Q: What does r2SCAN meta-GGA give for a substitutional fluorine impurity (F_O) in amorphous InGaZnO4 (O site originally coordinated by two Ga (1.86, 1.90 Å), one Zn (2.06 Å) and one In (2.29 Å)) (remark: a learned potential made the glass; not checked against measurements; one site in one model)?
A: The Fermi level, counted upwards from the conduction band minimum, at which the ion takes two electrons and parts into a neutral O vacancy and a distant ion (charge +1) is 0.70 eV.

Task: estimate the HSE06 (relaxed in HSE06) result for the F_O defect in a-In-Ga-O (In/Ga = 1/1) (at the oxygen site bound to gallium at 1.84 and 1.86 Å and to indium at 2.08 Å before defect formation) (remark: a learned potential made the glass; not checked against measurements; one site in one model).
Answer: Fermi level, counted upwards from the conduction band minimum, at which the ion takes two electrons and parts into a neutral O vacancy and a distant ion (charge +1) 0.64 eV